First-principles data

| crystal | space group | theory | result |
|---|---|---|---|
| Ca2Pd4ZnSi3 | P-4m2 | r²SCAN | interband ε2 (3 eV) 5.0; interband ε2 (5 eV) 5.3 |
| UFe3B2 | P6/mmm | r²SCAN | interband ε2 (0.5 eV) 56; interband ε2 (0.75 eV) 40; interband ε2 (1 eV) 36; interband ε2 (1.25 eV) 32; interband ε2 (1.5 eV) 33; interband ε2 (2 eV) 26 |